Calculated properties

* bcc molybdenum (110) junction containing 55.2 oxygen atoms per square nanometre at the interface, listed from the bottom up, close-packed rows parallel: PBEsol + Landauer transport (remark: the same calculation in r2SCAN missed its lab check on sharp joins of pure metals; an idealized interface; a lower structure may exist) Sharvin-corrected specific resistance 9.70 fΩ m², 1 − T̄ (T̄ = mean electron transmission probability) 92.1 %, Landauer conductance divided by cross-sectional area 0.09489 ×10¹⁵ S/m²
* Pb interstitial in a-Al2O3, charge +4, Fermi level at mid-gap, mean over cells' lowest sites: HSE06 on r2SCAN geometries (remark: not checked against measurements; a learned potential made the glass) dissolution energy with respect to a free Pb atom 3.51 eV
* isolated neutral Pd–Cd atom pair, lowest electronic state found, the interaction energy over the bare nuclei's repulsion: scalar-relativistic r2SCAN (remark: not checked against measurements) φ(r = 2.4 Å) -8.89e-05
* monoclinic HfO2, Ni_Hf, charge -1, spin 1/2, about C1 symmetry, nucleus: O with 2 Hf at 2.01 to 2.08 Å and 1 Ni at 2.14 Å, 2.14 Å from the atom with the most spin: DFT-HSE06 (remark: the ground state is unsure) integrated p spin density inside the atomic PAW sphere 0.057 electrons
* amorphous InGaZnO4 of low density (4.75 g/cm³), In atom (neighbours O at 2.06, 2.10 and 2.26 Å; nearest metal Zn at 2.76 Å; 2.35 Å from the defect) with the most spin in its sphere at an O vacancy holding one H (charge 0; as H on metal; the missing O was bonded to 2 In and 1 Zn; nearest metals Zn at 1.7 Å, In at 2.3 Å, In at 2.4 Å, Ga at 3.2 Å and Ga at 3.7 Å): LAK on r2SCAN geometries (remark: a learned potential made the glass; this form is never the stable one in HSE06) local s spin magnetization inside the PAW sphere 0.154 electrons, p component of the local spin magnetization in the PAW sphere 0.073 electrons, l = 2 spin population in the atom's PAW augmentation sphere 0.004 electrons
* gaseous MoCp2Cl2, name: dichlorobis(cyclopentadienyl)molybdenum: ωB97X-D3(BJ) Mo partial atomic charge (Hirshfeld) 0.50 e, Hirshfeld group charge q(Cp) per ligand 0.08 e, Hirshfeld partial charge on each chlorine atom -0.33 e
* thermal ALD of CoSi on Co/Si-terminated CoSi(100) from Co(Me-amd)2, then Si3H8, doses: 10 Pa for 2 s then 100 Pa for 10 s, with 5 s purges, Me-amd: N,N'-dimethylacetamidinate: a mean-field microkinetic model on RPBE//rev-vdW-DF2 (worse than guessing on published processes) (remark: this model missed its lab check; growth from the precursor alone may be false; the precursor already loosens a ligand as it lands; the model has no sink for the precursor's carbon, so any that stays limits growth; unlimited, CVD-like growth from an endless supply of gas, off the film's composition, with solid C favoured; the amount may depend on the film's assumed reach) net Co growth per cycle at 200 °C 180 atoms/nm², net Si growth per cycle at 200 °C 360 atoms/nm²
* 4H-SiC(0001) with 1 ML of H (one atop each surface Si), reaction Si-H* + Ru(EtCp)2 → Si-Ru(EtCp)* + EtCpH (Ru(EtCp)2 = bis(ethylcyclopentadienyl)ruthenium), 0.98 nm² cell: rev-vdW-DF2//r2SCAN+rVV10 (remark: not checked against measurements; on the hexagonally stacked one of this polytype's two terraces; the gaseous product is hardly bound there) reaction energy to the adsorbed products, relative to the separated reactants 2.64 eV
* (111) surface of iridium with 25% of its fcc hollows occupied by oxygen in a 2×2 superstructure, C atom (bonded to H and 2 C, and to Ir of the surface; C-C 1.42 to 1.51 Å, C-surface Ir 2.17 Å; one of 3 alike) of intact adsorbed benzene, coverage 0.98 per nm²: PBEsol ΔSCF on r2SCAN+rVV10 geometries (remark: not checked against measurements; a bond of the surface opens) core-level C 1s binding-energy shift (relative to C bonded to H and 2 C in gaseous C6H6, after adding the adsorbate-free surface's work function) -0.66 eV
* C segregated at the fcc Rh Σ5 (210)[001] symmetric tilt GB, interstitial, 1.24 solute atoms per nm²: PBEsol + Landauer transport (remark: the same calculation in r2SCAN missed its lab check on pure metals' clean boundaries) ΔRA relative to the clean boundary 0.020 fΩ m², Sharvin-corrected specific resistance 0.338 fΩ m², 1 − T̄ (T̄ = mean electron transmission probability) 44.2 %, Landauer conductance divided by cross-sectional area 1.306 ×10¹⁵ S/m²
* amorphous oxide with a metal composition of In:Ga:Zn = 1:1:4, O atom (bonded to 1 Ga and 3 Zn; 3.11 Å from the defect) at an O vacancy holding one H (charge +1; as H on metal; the missing O was bonded to 1 In, 1 Ga and 1 Zn; nearest metals In at 1.8 Å, Zn at 2.5 Å, Ga at 2.6 Å, In at 3.2 Å and Zn at 3.4 Å): HSE06 on r2SCAN geometries (remark: such values missed their lab check; a learned potential made the glass) C_Q(¹⁷O) -2.38 MHz
* monoclinic (P21/c) HfO2 with La on 12.5% of the cation sites, Ti on 6.25% of the cation sites and compensating vacancies on 3.12% of the O sites, stress-free, one quasi-random Hf26La4Ti2O62 cell: r2SCAN+rVV10 lattice parameter β of the monoclinic cell 98.3 °, V per cation 35.22 Å3
* interstitial N at the (101) twin boundary in C54 TiSi2, 2.49 solute atoms per nm², with a the shortest axis and c the longest: r2SCAN + Landauer transport (remark: this method missed its lab check on pure metals' clean boundaries; may not be converged) ΔRA relative to the clean boundary 0.442 fΩ m², Sharvin-corrected specific resistance 1.42 fΩ m², 1 − T̄ (T̄ = mean electron transmission probability) 47.8 %, Landauer conductance divided by cross-sectional area 0.3359 ×10¹⁵ S/m²
* Ge(110), with one H on each top Ge atom, etch step (*Ge)(*GeH)2GeH + H2O(g) → (*Ge)(*GeH)2Ge(OH) + H2(g) (H2O replacing H), 1.36 nm² cell: r2SCAN+rVV10 Ge-O distance at the transition state (a bond that the reaction forms) 2.05 Å, H-H distance at the transition state (a bond that the reaction forms) 1.08 Å, oxygen–hydrogen separation in the transition state for the bond that breaks 1.17 angstrom, germanium–hydrogen separation in the transition state for the bond that breaks 1.93 angstrom, lower bound on the imaginary frequency of the transition state 1301 1/cm
* aqueous conversion of [MoOF(OH)4]²⁻ (distorted octahedral, doublet) to [MoO2F(OH)2]²⁻ (trigonal bipyramidal, doublet), balanced by liquid water: PBE0-D3(BJ)/SMD//B3LYP-D4 with no outer waters (remark: not checked against measurements) Gibbs energy change under standard-state conditions at 25 °C -7.9 kJ mol⁻¹
* Y-doped monoclinic HfO2 (P21/c) with Y on 6.25% of cation sites and charge-compensating vacancies on 1.56% of O sites, clamped to the polar phase's (111) plane at +1% biaxial strain, in its own lowest orientation, one quasi-random Hf30Y2O63 cell: r2SCAN+rVV10 (remark: not checked against measurements) smallest pseudocubic lattice constant 4.935 angstrom, second-longest pseudocubic lattice parameter 5.085 angstrom, longest cell edge in the pseudocubic setting 5.290 angstrom